Q: What does LAK on r2SCAN geometries give for an O atom (bonded to 1 In and 2 Ga; 3.59 Å from the defect) at an O vacancy (charge 0; the missing O was bonded to 3 In; nearest metals In at 1.6 Å, In at 2.0 Å, In at 2.2 Å, Ga at 3.0 Å and Zn at 3.2 Å) in a-InGaZnO (In:Ga:Zn = 4:2:3) (remark: such values missed their lab check; a learned potential made the glass)?
A: The ¹⁷O quadrupolar coupling constant C_Q is 4.99 MHz.

Q: What does scalar-relativistic r2SCAN give for an isolated pair of neutral Kr atoms (lowest electronic state found, spin-unrestricted) (remark: spin-contaminated, so the true ground state's may differ)?
A: The difference between the numbers of majority- and minority-spin electrons at 0.4 Å is 0.00.

Q: What does DFT-r2SCAN give for HfO₂, tetragonal, S.G. P42/nmc, cation sites 6.25% Al and 6.25% Nb (fully relaxed Hf₂₈Al₂Nb₂O₆₄ supercell, one special quasi-random structure) (remark: the same calculation in r2SCAN+rVV10 missed its lab check; the tetragonal cell is distorted, and is tetragonal only on average)?
A: The total energy difference with respect to the polar Pca2_1 polymorph is 18.9 meV per formula unit.

Q: What does r2SCAN+rVV10 give for tetragonal (P42/nmc) HfO2 with V on 3.12% of the cation sites and N on 1.56% of the anion sites (stress-free, one quasi-random Hf31VO63N cell) (remark: not checked against measurements; the tetragonal cell is distorted, and is tetragonal only on average)?
A: The K_VRH is 202 GPa and the Hill average of the shear modulus, μH is 73 GPa.

Task: estimate the ωB97M(2) with measured sublimation enthalpies and rev-vdW-DF2's formation energy of the solid result for the reaction Ti(N(CH3)2)2Cl2(g) + 2 SiH3CH3(g) → TiSi2(s) + 2 CH3NCH2(g) + 2 H2(g) + 2 CH4(g) + 2 HCl(g) (remark: the same calculation in ωB97M-V missed its lab check).
Answer: ΔH_298K for the reaction 3.04 eV

Q: What does DFT-HSE06 give for Pca2_1 Hf₀.₅Zr₀.₅O₂:Mg with 3.12% Mg on the cation sublattice and 1.56% compensating plus 3.12% uncompensated V_O on the O sublattice (cell and ions relaxed to zero stress, single Zr₁₆Hf₁₅MgO₆₁ SQS cell, single-domain state, 1 along the long axis, 3 along P measured from the fluorite phase) (remark: not checked against measurements)?
A: The elastic tensor component C11 is 322 GPa, the elastic tensor component C22 is 388 GPa, the elastic tensor component C33 is 384 GPa, the elastic tensor component C23 is 123 GPa, the elastic tensor component C13 is 93 GPa and the elastic tensor component C12 is 122 GPa.

Q: What does transition-state theory on optB88-vdW//r2SCAN+rVV10 give for HfCl4 adsorbed on a full inhibitor layer of pyridine (bound by pyridine → C5H4N* + ½ H2; 4.6 per nm²), less one molecule per cell, on bare Mo(110) (1.54 nm² cell, gas at 10 Pa) (remark: not checked against measurements; the inhibitors move aside, over an unknown barrier; with estimated vibrations)?
A: The log₁₀ of the equilibrium fractional surface coverage of the undissociated molecule at 250 °C, reactions excluded is -1.2.

Q: What does DFT-r2SCAN give for Si-for-Al substitution at the coincidence-site-lattice interface of NiAl(110) with O-terminated α-quartz SiO₂(0001) (1 solute per 1.74 nm², 15:8 surface unit cell match, twist angle 30°, SiO₂ strain 2.9% and 0.8%) (remark: this method missed its lab check; an idealized interface, with no sites tried inside the SiO2; the partner has distorted; the conductor would break within itself first; the fracture surfaces are metastable; the bare oxygen-rich face may have a lower form)?
A: The free-surface minus interface segregation energy per solute atom (Rice-Wang, negative = embrittling), with the solute on the NiAl fracture surface is 0.07 eV and the change in work of separation per unit area, solute on the NiAl fracture surface is 0.01 J/m².